First-principles data

* Zr4CN3 (Pm-3m): DFT-PBEsol electron-phonon interaction constant lambda 0.549, electronic mean free path at T = 300 K 7.074 nm